First-principles data

The (001) surface of ScZrGe [P4/nmm] (15.0 Å film) was studied in rev-vdW-DF2, where its WF equals 3.4 eV. Within r²SCAN+rVV10, the (010) surface of Ti4Ni2P3 [Amm2] (5.4 Å film) is found to have a WF of 3.8 eV. the (0001) Ni2Sn3 surface [P63/mmc] (18.5 Å film) was studied in PBEsol, where its WF equals 4.0 eV. the (100) TaNb3Mo surface [P-1] (10.3 Å film) was studied in optB88-vdW, where its WF equals 4.0 eV. the (001) FePt2 surface [I41/amd] (23.0 Å film) was studied in LDA, where its WF equals 5.2 eV. the (101) Sr5Mg4Zn surface [P4/mmm] (15.9 Å film) was studied in PBEsol, where its WF equals 2.9 eV. Within PBEsol, the (10-10) surface of ZrPdAg [P63/mmc] (12.3 Å film) is found to have a WF of 3.4 eV. Within r²SCAN, the (0001) ScZr3In3 surface [P63/m] (7.3 Å film) is found to have a WF of 4.1 eV. the (001) Rh4Ni surface [Immm] (13.2 Å film) was studied in PBEsol, where its WF equals 4.9 eV. A sheet of TaW2SnS8 was studied in BLYP, where its WF equals 5.5 eV. the (100) Ba2Sr3Pd surface [Immm] (8.8 Å film) was studied in r²SCAN+SOC, where its WF equals 2.5 eV. Within r²SCAN+SOC, the (100) SrSnS2F surface [P4/nmm] (5.8 Å film) is found to have a WF of 4.9 eV.